DFT results

Crystal  System  Theory  Remark  Result
threefold-coordinated Si atom (O_3≡Si•) near the interface of SiO<sub>2</sub> on Si(110) (model 2)  3.5 Å into the amorphous SiO2 from interface 1  TASK  one site in one model; shallow levels aren't counted  stable defect charge at E<sub>F</sub> − E<sub>V</sub> = 0, with E<sub>V</sub> that of Si 1 e; stable defect charge at the n-type limit of the Si gap (E<sub>F</sub> = E<sub>CBM</sub>) 0.00 e
p(2×2) asymmetric-dimer reconstruction of clean Si(100)  Cl atom (in ClSi; bonded to Si) of reacted SiCl2 (split into ClSi (on Si) and Cl (on Si)), coverage 0.85 per nm²  r²SCAN on r²SCAN+rVV10 geometries  other products may be lower  Bader charge on Cl in the ground state -0.75 e; QTAIM charge of Cl in the presence of the core hole, including the hole's charge -0.05 e; screening electrons gained by the adsorbate with the core hole (Bader count, which overstates charge transfer) 0.58